DFT results

Calculations on La₃Nb₂P₂N₄ (space group #139) with r2SCAN yield an optical absorption per unit volume of a small spherical particle in water between 400 and 700 nm of 9.1 μm²/μm³ and an optical absorption per unit volume of a small spherical particle in water between 700 and 1350 nm of 2.3 μm²/μm³.
Calculations on ErCuAl (space group #189) with r2SCAN yield an optical absorption per unit volume of a small spherical particle in water between 400 and 700 nm of 16 μm²/μm³ and an optical absorption per unit volume of a small spherical particle in water between 700 and 1350 nm of 5.6 μm²/μm³.
With r2SCAN, we obtain for Y₂ScPt₇P₃ (space group #119) an optical absorption per unit volume of a small spherical particle in water between 400 and 700 nm of 14 μm²/μm³ and an optical absorption per unit volume of a small spherical particle in water between 700 and 1350 nm of 4.7 μm²/μm³.
Calculations on Sr₂La₄As₃O₂ (space group #139) with r²SCAN+rVV10 yield an optical absorption per unit volume of a small spherical particle in water between 400 and 700 nm of 8.8 μm²/μm³ and an optical absorption per unit volume of a small spherical particle in water between 700 and 1350 nm of 12 μm²/μm³.
Calculations on TaCuSi (space group #74) with r2SCAN yield an optical absorption per unit volume of a small spherical particle in water between 400 and 700 nm of 12 μm²/μm³ and an optical absorption per unit volume of a small spherical particle in water between 700 and 1350 nm of 4.5 μm²/μm³.
Calculations on SrNiGa (space group #12) with r2SCAN yield an optical absorption per unit volume of a small spherical particle in water between 400 and 700 nm of 23 μm²/μm³ and an optical absorption per unit volume of a small spherical particle in water between 700 and 1350 nm of 6.8 μm²/μm³.
Calculations on BaYSi4 (space group Pbam) with r2SCAN yield an optical absorption per unit volume of a small spherical particle in water between 400 and 700 nm of 21 μm²/μm³ and an optical absorption per unit volume of a small spherical particle in water between 700 and 1350 nm of 5.9 μm²/μm³.
With r2SCAN, we obtain for CaAgAuAl₂ (space group #44) an optical absorption per unit volume of a small spherical particle in water between 400 and 700 nm of 23 μm²/μm³ and an optical absorption per unit volume of a small spherical particle in water between 700 and 1350 nm of 5.1 μm²/μm³.